First-principles data

hexagonal BaAuAs [P63/mmc, #194] by r2SCAN+rVV10 => EFG tensor eigenvalue Vzz for Au 48.5 ×10²¹ V/m², Au-site field-gradient asymmetry parameter 0.00
rhombohedral Rb4HgBr6 [R-3c, #167] by r2SCAN+rVV10 => EFG tensor eigenvalue Vzz for Hg -0.121 ×10²¹ V/m², Hg-site field-gradient asymmetry parameter 0.00, absolute value of the nuclear quadrupole coupling constant of mercury 1.13 MHz, frequency of the uppermost Hg NQR line 0.566 MHz
tetragonal Pd4Au4Sn [I4/mmm, #139] by r2SCAN meta-GGA => EFG tensor eigenvalue Vzz for Au -8.76 ×10²¹ V/m², Au-site field-gradient asymmetry parameter 0.57
monoclinic RbK3Au2Bi2 [Pm, #6] by r2SCAN+rVV10 => EFG tensor eigenvalue Vzz for Au -43.2 ×10²¹ V/m², Au-site field-gradient asymmetry parameter 0.01